DFT results

ZnCu3 (space group Pmm2) / RPA@r2SCAN / formation energy per atom: -0.06 eV/atom [lab value: ZnCu3 (phase not stated): formation enthalpy = -30.1 kJ/mol, or -0.0781 eV/atom (298 K)]